Calculated properties

Within r²SCAN on r²SCAN+rVV10 geometries, a surface Ru atom (bonded to 9 Ru, and to O of the adsorbate; level with the adsorbate-free surface's top heavy atom; one of 3 alike) beside the adsorbed product of the step H2O → OH* + H* (H2O dissociates at a bond to H) on clean Ru(0001) surface (coverage 0.99 per nm²) (remark: the product may have lower forms) is found to have a Bader charge of Ru (ground state) of 0.13 e and a Bader charge of Ru (with the core hole, counting its charge) of -0.15 e.